Calculated properties

orthorhombic zinc tin nitride in Pca2₁
functional: r2SCAN
remark: doubtful: the gap is so narrow that the bands may be crossed or inverted
calculated smallest valence-to-conduction band gap at the same k-point: 0.039 eV

alpha-anhydrous magnesium chloride in R3̄m, 2D sheet, 3-layer-thick film
functional: HSE06
calculated smallest valence-to-conduction band gap at the same k-point: 7.300 eV
experimental value: bulk MgCl2 (R-3m): band gap = 9.2 eV

tetragonal LaBC(1 0 0) slab in I4mm, 9.9-Å-thick slab
functional: LDA+SOC
calculated smallest valence-to-conduction band gap at the same k-point: 0.405 eV

monoclinic Ir₂SbAsS₂(0 0 1) slab in P2₁, 5.9-Å-thick slab
functional: PBE0@PBE
calculated smallest valence-to-conduction band gap at the same k-point: 1.635 eV